the isolated neutral Sc–Sn diatomic system (lowest-energy state found, zero impact parameter, as a function of c.m. collision energy) was studied in scalar-relativistic CCSD(T) (remark: not checked against measurements), where its distance of closest approach r_0 at E = 1 eV equals 2.107 Å, its distance of closest approach r_0 at E = 3 eV equals 1.944 Å, its distance of closest approach r_0 at E = 10 eV equals 1.697 Å, its distance of closest approach r_0 at E = 30 eV equals 1.433 Å, its distance of closest approach r_0 at E = 100 eV equals 1.124 Å and its distance of closest approach r_0 at E = 300 eV equals 0.846 Å.
the isolated neutral Ga–Pb diatomic system (lowest-energy state found, zero impact parameter, as a function of c.m. collision energy) was studied in scalar-relativistic ωB97M-V (remark: not checked against measurements; lacks spin-orbit coupling, which matters here), where its distance of closest approach r_0 at E = 1 eV equals 2.037 Å, its distance of closest approach r_0 at E = 3 eV equals 1.905 Å, its distance of closest approach r_0 at E = 10 eV equals 1.677 Å, its distance of closest approach r_0 at E = 30 eV equals 1.435 Å and its distance of closest approach r_0 at E = 100 eV equals 1.164 Å.
an isolated pair of neutral O and Mg atoms (lowest electronic state found, head-on collision, by centre-of-mass energy) was studied in scalar-relativistic r²SCAN (remark: not checked against measurements), where its distance of closest approach r_0 at E = 1000 eV equals 0.3028 Å and its distance of closest approach r_0 at E = 3000 eV equals 0.1723 Å.
the isolated neutral O–Ge diatomic system (lowest-energy state found, zero impact parameter, as a function of c.m. collision energy) was studied in scalar-relativistic PBE0 (remark: not checked against measurements), where its distance of closest approach r_0 at E = 1000 eV equals 0.3983 Å and its distance of closest approach r_0 at E = 3000 eV equals 0.2548 Å.